First-principles data

Ti4GeSi3 (space group P21/m), (100) surface, ending in 2 Ti over GeSi by r²SCAN -> electron work function 3.94 eV
CrB-type HfNi(021) surface, terminated by a half-occupied layer of Ni over Hf by r²SCAN -> electron work function 4.24 eV
Hf2TiIr2In3 (space group Amm2), (010) surface, ending in TiIn over In by r²SCAN -> electron work function 4.14 eV
Nb₄CoSi(101) surface (space group #124), terminated by 2 Nb over CoSi by r²SCAN -> electron work function 4.09 eV